With HISS, we obtain for a Si-centred dangling bond with C₃ back-bonds near the nitrogen-incorporated SiO2/4H-SiC polar-face interfaces (0.7 Å into the 4H-SiC from interface 1, the Si face, (0001), of 4H-SiC against nitrided SiO2, total charge 0, reaction: Si• + H2S → Si-SH + H) (remark: one path at one site in one model; the bonds that change differ from those named; the end is hardly a minimum; not checked against measurements) an E_FS relative to neutral DB + H2S(g) of 1.00 eV.